DFT results

According to r²SCAN+D4, Cl3 F6 Sb1 (P-1, No. 2) has a ρ of 3.14 g/cm3 and an E_hull (compound itself excluded from the hull) of -14 meV/atom. At the DFT (r2SCAN) level, AsSeS (Fdd2) shows a ρ of 2.97 g/cm3 and a cohesive energy per atom of 2.87 eV/atom. At the r²SCAN+rVV10 level, In1 La1 S2 (R-3m, No. 166) shows a ρ of 4.63 g/cm3, an E_hull (compound itself excluded from the hull) of 145 meV/atom and a cohesive energy per atom of 4.88 eV/atom. According to DFT (r2SCAN), O7 Pb2 Rb4 Zr3 (P-1, No. 2) has a ρ of 4.62 g/cm3, an E_hull (compound itself excluded from the hull) of 41 meV/atom and a cohesive energy per atom of 5.32 eV/atom. According to DFT (r2SCAN), Ag1 Bi1 F4 (P4/mmm, No. 123) has a ρ of 7.16 g/cm3 and a cohesive energy per atom of 3.56 eV/atom. At the r²SCAN+rVV10 level, Bi2 La1 (Pnnm, No. 58) shows a ρ of 9.63 g/cm3, an E_hull (compound itself excluded from the hull) of -16 meV/atom, a cohesive energy per atom of 3.99 eV/atom and a density of states at the Fermi level of 0.42 per eV per atom. According to DFT (PBE), B1 Ni4 Y1 (P6/mmm, No. 191) has a ρ of 7.41 g/cm3, an E_hull (compound itself excluded from the hull) of -36 meV/atom, a cohesive energy per atom of 5.40 eV/atom and a density of states at the Fermi level of 0.41 per eV per atom. At the DFT (PBE) level, K1 Na5 O3 (P3m1, No. 156) shows a ρ of 2.27 g/cm3 and a cohesive energy per atom of 2.88 eV/atom. According to r²SCAN+rVV10, As1 Si1 Th1 (P4/nmm, No. 129) has a ρ of 7.95 g/cm3, a cohesive energy per atom of 5.55 eV/atom and a density of states at the Fermi level of 0.543 per eV per atom. According to r²SCAN+U, Ba2 Co1 O6 Ta1 (P4/mbm, No. 127) has a ρ of 7.52 g/cm3 and an E_hull (compound itself excluded from the hull) of 13 meV/atom. At the DFT (r2SCAN) level, Be1 Nb1 (Pm-3m, No. 221) (spin polarization neglected) shows a ρ of 6.28 g/cm3 and a density of states at the Fermi level of 0.713 per eV per atom. At the DFT (r2SCAN) level, Y3Ge (Cmcm) shows a ρ of 4.92 g/cm3, an E_hull (compound itself excluded from the hull) of 31 meV/atom, a cohesive energy per atom of 4.65 eV/atom and a density of states at the Fermi level of 0.52 per eV per atom. At the DFT (PBE) level, Li2EuSiS4 (I-42m) shows a ρ of 3.31 g/cm3 and a cohesive energy per atom of 4.11 eV/atom. According to r²SCAN+rVV10, RbBa5Sn2Bi (Amm2) has a ρ of 5.07 g/cm3, an E_hull (compound itself excluded from the hull) of 88 meV/atom, a cohesive energy per atom of 3.12 eV/atom and a density of states at the Fermi level of 0.03 per eV per atom. According to DFT (r2SCAN), Ni5 Sb1 (C2/m, No. 12) has a ρ of 9.68 g/cm3, an E_hull (compound itself excluded from the hull) of 62 meV/atom, a cohesive energy per atom of 4.32 eV/atom and a density of states at the Fermi level of 1.03 per eV per atom. At the DFT (PBEsol) level, 1T-PtSe₂ (P-3m1, No. 164) shows a ρ of 9.83 g/cm3 and a density of states at the Fermi level of 0.27 per eV per atom. Measurements on it find a density of 9.53 g/cm³. At the DFT (PBE) level, Cs2 K1 Nb1 Sn5 (Cmcm, No. 63) shows a ρ of 4.46 g/cm3, an E_hull (compound itself excluded from the hull) of 60 meV/atom, a cohesive energy per atom of 2.99 eV/atom and a density of states at the Fermi level of 0.66 per eV per atom. At the DFT (PBE) level, dolomite-type SrSn(BO₃)₂ (R-3, No. 148) shows a ρ of 4.37 g/cm3, an E_hull (compound itself excluded from the hull) of -15 meV/atom and a cohesive energy per atom of 6.00 eV/atom. At the DFT (r2SCAN) level, Ba4 Co2 O10 Sr3 (Immm, No. 71) shows a ρ of 5.71 g/cm3, an E_hull (compound itself excluded from the hull) of 52 meV/atom and a cohesive energy per atom of 5.16 eV/atom. At the r²SCAN+U level, Fe1 O6 Sb1 Ti1 (P4₂nm, No. 102) shows a ρ of 5.45 g/cm3 and an E_hull (compound itself excluded from the hull) of 6 meV/atom. According to DFT (r2SCAN), Ge2 Y1 (Cmcm, No. 63) has a ρ of 6.03 g/cm3, an E_hull (compound itself excluded from the hull) of 33 meV/atom, a cohesive energy per atom of 4.61 eV/atom and a density of states at the Fermi level of 0.43 per eV per atom. At the r²SCAN+D4 level, N2S6O4 (P1) shows a ρ of 2.19 g/cm3. At the DFT (r2SCAN) level, C3 Ga1 Gd3 (Pmma, No. 51) shows a ρ of 7.47 g/cm3, an E_hull (compound itself excluded from the hull) of -7 meV/atom, a cohesive energy per atom of 5.86 eV/atom and a density of states at the Fermi level of 0.34 per eV per atom. At the DFT (r2SCAN) level, ScAu2Cd (Fm-3m) shows a ρ of 12.16 g/cm3, an E_hull (compound itself excluded from the hull) of 14 meV/atom, a cohesive energy per atom of 3.63 eV/atom and a density of states at the Fermi level of 0.49 per eV per atom. At the rev-vdW-DF2 level, Nb1 Pd1 S6 Ta1 (Cm, No. 8) shows a ρ of 5.73 g/cm3, an E_hull (compound itself excluded from the hull) of 28 meV/atom and a density of states at the Fermi level of 0.06 per eV per atom. At the DFT (r2SCAN) level, Au3 Cs1 O4 (C2/m, No. 12) shows a ρ of 7.27 g/cm3, an E_hull (compound itself excluded from the hull) of 36 meV/atom and a cohesive energy per atom of 3.26 eV/atom. At the DFT (r2SCAN) level, C2 Ca1 La1 Ni8 (P6/mmm, No. 191) shows a ρ of 7.58 g/cm3, an E_hull (compound itself excluded from the hull) of 14 meV/atom, a cohesive energy per atom of 5.07 eV/atom and a density of states at the Fermi level of 0.65 per eV per atom. At the DFT (r2SCAN) level, Mn2GeSe4 (P-42m) shows a ρ of 4.60 g/cm3, an E_hull (compound itself excluded from the hull) of 31 meV/atom and a cohesive energy per atom of 3.56 eV/atom. In experiments on Mn2GeSe4 (orthorhombic), the density is 5.062 g/cm³ (X-ray density from lattice parameters). At the DFT (PBEsol) level, NaCaC2N (Cm) shows a ρ of 2.50 g/cm3. According to DFT (r2SCAN), F7 Gd1 Zr1 (P2₁, No. 4) has a ρ of 4.41 g/cm3, an E_hull (compound itself excluded from the hull) of 19 meV/atom and a cohesive energy per atom of 5.95 eV/atom. At the DFT (PBE) level, B4 Ir4 La1 (P4₂/nmc, No. 137) shows a ρ of 14.03 g/cm3, an E_hull (compound itself excluded from the hull) of 112 meV/atom, a cohesive energy per atom of 6.97 eV/atom and a density of states at the Fermi level of 0.41 per eV per atom. According to DFT (PBE), CaPtGa (Pnma) has a ρ of 8.31 g/cm3, an E_hull (compound itself excluded from the hull) of -28 meV/atom, a cohesive energy per atom of 4.27 eV/atom and a density of states at the Fermi level of 0.59 per eV per atom.